First-principles data

When Cd incorporated on the Li sublattice (CdLi) in Li2CuAsS4 (space group I-42m, tetragonal) (substitution level 1/8) is calculated with vdW-DF3-opt1 (remark: doubtful: it includes the strain energy of another functional's geometry), the energy of substitution is 1.59 eV.